With optB86b-vdW on r²SCAN geometries, we obtain for dissolved Nb in IrSi in Pnma (rich limits set by the pure elements or spontaneous vacancies, ignoring other compounds) (remark: the same calculation in r2SCAN missed its lab check; this route is in doubt) an equilibrium activation energy of diffusion by Ir vacancies, from its most stable site (Ir-rich) of 5.02 eV and an equilibrium activation energy of diffusion by Ir vacancies, from its most stable site (Si-rich) of 3.04 eV.